First-principles data

Task: estimate the r2SCAN meta-GGA result for Fe2P-type zirconium oxide (10-10).
Answer: ionization potential 7.71 eV

Task: estimate the r2SCAN+rVV10 result for zinc blende beryllium monosulfide (110).
Answer: ionization potential 6.74 eV

Q: What does r2SCAN meta-GGA give for trigonal Li<sub>3</sub>ScP<sub>2</sub> (0001) (space group P-3m1)?
A: The ionization potential is 2.93 eV.

Task: estimate the r2SCAN meta-GGA result for tetragonal BaHgO<sub>2</sub> (112) (space group I4/mcm).
Answer: ionization potential 4.84 eV

Task: estimate the r2SCAN+rVV10 result for orthorhombic phosphorus(V) oxide (010) (space group Pmn2<sub>1</sub>).
Answer: ionization potential 9.81 eV

Q: What does r2SCAN meta-GGA give for the (0001) surface of Li3GeS2 (space group R-3m)?
A: The ionization potential is 3.84 eV.

Task: estimate the r2SCAN meta-GGA result for monoclinic BaKr<sub>2</sub>F<sub>6</sub> (001) (space group C2/m).
Answer: ionization potential 7.79 eV

Q: What does r2SCAN meta-GGA give for monoclinic Cs<sub>6</sub>MgSc<sub>4</sub>TiS<sub>12</sub> (131) (space group P2/m)?
A: The ionization potential is 4.16 eV.

Task: estimate the r2SCAN meta-GGA result for tetragonal tristrontium aluminate (001) (space group I4/mmm).
Answer: ionization potential 3.66 eV

Task: estimate the r2SCAN meta-GGA result for rhombohedral NaTi(CN<sub>2</sub>)<sub>2</sub> (10-14) (space group R-3m).
Answer: ionization potential 4.09 eV

Q: What does r2SCAN meta-GGA give for tetragonal barium triselenide (101) (space group P-42<sub>1</sub>m)?
A: The ionization potential is 4.75 eV.

Task: estimate the r2SCAN+rVV10 result for rhombohedral mercuric phosphide (0001) (space group R-3m).
Answer: ionization potential 5.59 eV

Q: What does r2SCAN meta-GGA give for tetragonal Cs<sub>2</sub>Au<sub>2</sub>Sn (110) (space group I4<sub>1</sub>/amd)?
A: The ionization potential is 2.55 eV.

Task: estimate the r2SCAN+U result for the (110) surface of FePO4 (space group C2221).
Answer: ionization potential 8.57 eV

Q: What does r2SCAN+rVV10 give for monoclinic Cs<sub>2</sub>Cd<sub>3</sub>S<sub>6</sub> (110) (space group C2/c)?
A: The ionization potential is 4.67 eV.

Q: What does r2SCAN+rVV10 give for triclinic NbMoO<sub>3</sub>BrF<sub>4</sub> (001) (space group P-1)?
A: The ionization potential is 8.15 eV.